B for Ge in plane 4 (site 3, with 3 Ge and 1 Si as neighbours) at a contact of amorphous Ti0.50(Si,Ge)0.50 on Si0.5Ge0.5, sample 3 | a tunnelling model on HSE06 + SOC | log10 of the specific contact resistivity in Ω·cm²: -9.34
Σ19(331) grain boundary in Ir with P at interstitial site 1 | HSE06 (VASP, on a learned potential's structure, coarse mesh) | mean segregation energy ΔE_seg per point defect: -2.53 eV | γ_GB: -0.9 J m-2
the insertion of Ga(OH) into H3Si-Br | CCSD(T) at the basis limit | precursor complex binding energy: 14.16 kJ/mol | insertion barrier ΔE‡: 88.47 kJ/mol | Δ_rE: -60.41 kJ/mol
oxygen on a monolayer of Nb on W(110) | r2SCAN (VASP, free layers: 2, k points: 12, layers: 4) | O chemisorption energy at 1/4 ML: -5.06 eV | differential O adsorption energy from 1/4 to 1/2 ML: -4.63 eV | differential adsorption energy of oxygen on going from 1/2 to 1 monolayer: -3.74 eV